DFT results

Ba2ZrFeO6 (Fm-3m) | PBEsol (remark: doubtful: it includes the strain energy of another functional's geometry) | formation energy -2.69 eV/atom
LaTaO4 (P2/c) | r2SCAN (remark: doubtful: it includes the strain energy of another functional's geometry) | formation energy -3.56 eV/atom
GaAlNAs (P3m1) | LAK | volume 16.6 Å³/atom
NaSr2SiI (P4mm) | PET-MAD-S 1.6 (machine-learned potential) | volume 42.1 Å³/atom
SrIBr (P4/nmm), at 1.5 GPa | PBE | volume 37.1 Å³/atom
anatase TiO2 (I4_1/amd), -0.8% (100) biaxial strain | mBJ | hole mass (harmonic mean over directions) 1.865 m_e [observed: unstrained TiO2 (anatase, I41/amd): hole mass = 0.8 m_e]
CdI2-type MgI2 | PBEsol+D3 | shear modulus (Hill average) 12.94 GPa | Young's modulus (Hill average) 32.37 GPa | elastic constant C11 56.22 GPa | elastic constant C12 15.78 GPa | elastic constant C13 8.92 GPa
MgZnO2 (P3m1) | PBEsol | volume 11.9 Å³/atom
Zr4HfO10 (R-3m), +2% (0001) biaxial strain | PBEsol | hole mass (harmonic mean over directions) 0.694 m_e | energy relative to the unstrained cell 7.747 meV/atom | mean in-plane stress, positive in tension 5.667 GPa
LaSc2BiO6 (R3) | r2SCAN+D3(BJ)-ATM | bulk modulus 130 GPa
Cu3Au-type VPt3, (111)-plane biaxial strain: -1.5%, cell clamped out of plane | r2SCAN | magnetic moment 0.34 μB/atom [observed: unstrained VPt3 (Cu3Au type, Pm-3m): saturation moment per atom = 0.0253 μB (atomically ordered)]
Ca2TiGeN4 (I-4), -3% uniaxial strain along [100] | PBEsol | lattice constant c 7.903 Å | density 3.871 g/cm³ | mean distance to the nearest neighbour 2.000 Å | shortest distance from Ge to its first shell of neighbours 1.868 Å | longest distance from Ge to its first shell of neighbours 1.875 Å | mean transverse strain 1.830 %